DFT results

compound, space group, system, functional, calculated band gap [eV], measured
trigonal HfSiC2, "P3m1, trigonal", -, DFT-PBEsol, 1.19, -
γ-VH2, Fm-3m, -0.5% biaxial strain in the (001) plane, DFT-PBEsol, 0.00, -
trigonal ordered Ge0.25Si0.75, "P3m1, trigonal", -, PBEsol+SOC, 0.24, -
Cu3AlIn2O6, C2/m, -, DFT-PBE, 0.75, -
vacancy-ordered double perovskite Rb2PtCl6, -, -, hybrid DFT (HSE06), 3.26, -
6H-SiC, "P63mc, hexagonal", +1.6% [0001] uniaxial strain, DFT-PBEsol, 1.84, "unstrained SiC (α (mainly 6H), P63mc): band gap = 2.86 eV (298 K)"
B2AsBi, P-4m2, -, DFT-PBEsol, 0.28, -
AlSb, -, -, DFT-PBE, 1.31, band gap = 1.6 eV (300 K)
CuAu-ordered Ga0.5Al0.5N, "P-4m2, tetragonal", "+2.4% biaxial strain parallel to (001), zero out-of-plane strain", LAK, 3.29, -
zinc-blende ZnO, -, ε_biax = +2.4% in the (001) plane, HSE06@PBE, 2.34, "unstrained ZnO (zinc blende, F-43m): band gap = 3.27 eV"
orthorhombic TiCu, "Pmma, orthorhombic", -, DFT-PBEsol, 0.00, -
trigonal Pt2Al3, "P-3m1, trigonal", -, vdW-DF-C09, 0.00, -